First-principles data

When monoclinic Mg2CdHgI8 in Pm is calculated with PBE+D3(BJ), the calculated band gap is 1.91 eV.
Experimentally, AlAs (F-43m) has an ionisation energy of 6 eV. We ran r2SCAN+D3(BJ) on the wurtzite AlAs(11-20) surface (d_slab = 10.0 Å) and found that its VBM depth below vacuum is 5.74 eV.
When neutral antisite germanium on the tin sublattice in monoclinic Sn2GeSiO8 in C2/m (vs. pure elements, 36 atoms/cell) is calculated with MACE-MPA-0 (machine-learned potential), the E_f is 0.04 eV.
When a neutral Ti-on-V antisite in TiVO4 in Cmmm (under +1% of biaxial strain in the (001) plane ({001} on the underlying tetragonal axes), 24-atom cell) is calculated with GGA-PBE, the mean radial displacement of the defect's first coordination shell (positive outward) is 0.028 Å and the largest host-atom relaxation distance is 0.048 Å.